crystal  symmetry  functional  E_form [eV per atom]  measured
SrZrO3  Imma  HSE06  -3.41  SrZrO3 (Pnma): formation enthalpy = -3.686 eV/atom (298 K)
Br5 Cu4 Tl1  P3m1  r2SCAN+rVV10  -0.41  -
RbNa2FeF6  Fm-3m  r2SCAN+U  -2.65  -
KLi2LuO3  P3m1  r2SCAN  -2.44  -
Ca2Zn3Ga  P63/mmc  LDA  -0.38  -
Cs2 Cu1 O2  Ibam  r2SCAN+rVV10  -1.09  -
Be1 Sc1  Pm-3m  r2SCAN  -0.06  -
Cu4 P8 Si1  I4_1/a  HSE06  -0.21  -
F5 K9 P4 V2  Fmm2  r2SCAN  -1.74  -
KNa2BO3  Pmmn  r2SCAN  -2.15  -
MnSb2Se4  P-3m1  r2SCAN+rVV10  -0.43  -
F5 Mn1 N1 Sr2  C2/m  r2SCAN+U  -3.00  -
Ti3SbH3  Pm-3n  r2SCAN  -0.55  -
Ir2 Sn1 Sr2  C2/c  r2SCAN  -0.55  -
Be3 Rh4 Si1  Im-3m  r2SCAN  -0.81  -
Co1 O4 V1  P2/c  r2SCAN+U+rVV10  -1.78  -
Bi1 F3 P6  P-1  r2SCAN+rVV10  -1.04  -
MnPd2F6  P42/mnm  HSE06  -1.90  -
Cl6 Cr1 K1 Mn1  Pc  PBE  -1.27  -
AlRuO4  I41md  r2SCAN  -1.99  -
Cd1 H2 O2  Cm  r2SCAN+D3  -1.18  Cd1 H2 O2 (hexagonal, P-3m1): formation enthalpy = -561 kJ/mol (298 K)
B3 Ga1 Os6  P-6m2  r2SCAN  -0.10  -
As2 Cs1 Cu3 Mn1  P2_1/m  r2SCAN+rVV10  -0.30  -
Cl2 O1 Si1  P-1  r2SCAN+D4  -1.97  -
B1 C2 Lu1 Mg1  Cm  r2SCAN  -0.24  -
As1 V1  Cmcm  r2SCAN  -0.66  -
Ba1 K1 Se4 Ta1  P2_1/m  PBE  -1.33  -
PdSbTe  P213  r2SCAN  -0.37  -
Cu1 Li1 Na2 Se2  Ibam  PBE  -0.89  -
CsSrBrCl2  Pnma  PBE  -2.23  -
F4 Lu1 Na1  P1  r2SCAN  -3.95  -
Hg1 P1 U1  P6_3/mmc  PBE  0.04  -